Compound & Case & Theory & Remark & Result \\
\hline
free-standing (001) slab of polar orthorhombic (Pca21) HfO$_2$ with 6 cation layers & polar axis along c, uptake of 2 HCl per face per 26 Å² cell, face polarity as cut & r²SCAN+rVV10 & not checked against measurements; the film left that phase as it relaxed, and what it became depends on the search & slab energy in excess of the bulk crystal and free HCl at 0 K, divided by the total area of both surfaces -0.136 J/m2; ΔE vs. bulk m-phase (P21/c) and free HCl at 0 K 7.8 meV per cation \\
free-standing (001) slab of polar orthorhombic (Pca21) Hf$_{0.5}$Zr$_{0.5}$O$_2$ with 6 cation layers & polar axis: c, cation order: alternating Hf/Zr planes, H$_2$O uptake per face: 3 per 26 Å² cell, face labels: by as-cut polarization & LDA on r²SCAN+rVV10 geometries & not checked against measurements; the film left that phase as it relaxed, and what it became depends on the search & slab energy in excess of the bulk crystal and free H$_2$O at 0 K, divided by the total area of both surfaces -1.124 J/m2; ΔE vs. bulk m-phase (P21/c) and free H$_2$O at 0 K -265.3 meV per cation \\
wurtzite GaN (0001) slab model (space group P63mc, 6 cation layers, no substrate) & cell: 2×2, cell area: 35 Å², adsorbates per cell: 2 × (F⁻ on positive face + H⁺ on negative face) & PBEsol on r²SCAN+rVV10 geometries & not checked against measurements; unsure, as the film's gap is nearly or fully closed in r2SCAN+rVV10; includes the effect of the field from its faces' net charge & slab energy in excess of the bulk crystal and free HF at 0 K, divided by the total area of both surfaces 0.914 J/m2; energy with respect to bulk wurtzite (P63mc) and gas-phase HF at 0 K 167.0 meV per cation; E(products) − E(reactants) per pair of charges put on the faces when the bare slab takes up HF -4.759 eV \\
free-standing (101) slab of polar orthorhombic (Pca21) ZrO$_2$ with 8 cation layers & polar c axis, coverage of 1 HF per 37 Å² on each face & one-shot HSE06 on r²SCAN+rVV10 orbitals and geometries & not checked against measurements; includes the effect of the field from its faces' net charge; it may have no barrier to the lower form; only metastable & slab energy in excess of the bulk crystal and free HF at 0 K, divided by the total area of both surfaces 0.618 J/m2; ΔE vs. bulk m-phase (P21/c) and free HF at 0 K 241.1 meV per cation \\